Simulation summary

TASK gives a near-interface V_O at the 4H-SiC(11-20)/SiO<sub>2</sub> interface (layer: amorphous SiO<sub>2</sub>, distance from interface 2: 2.2 Å, bonded atoms: 2 Si) (remark: one site in one model; one charge is only metastable; the same calculation in HSE06 missed its lab check) an E<sub>t</sub> − E<sub>v</sub> (+1/0), 4H-SiC of -1.87 eV.